First-principles data

| Formula | System | Method | Remark | Relative energy with respect to the ferroelectric Pca2_1 phase [meV per formula unit] |
|---|---|---|---|---|
| charge-compensated Ba-doped tetragonal Hf0.25Zr0.75O2 (P42/nmc) with Ba on 3.12% of cation sites and vacancies on 1.56% of O sites | zero external stress, random alloy modelled by one Zr24Hf7BaO63 SQS | LDA | the same calculation in r2SCAN+rVV10 missed its lab check | 14.7 |
| m-phase HfO2 (P21/c) containing scandium at 6.25% and vanadium at 6.25% of all cations | zero external stress, random alloy modelled by one Hf28Sc2V2O64 SQS | HSE06 on r2SCAN+rVV10 geometries | not checked against measurements | -62.8 |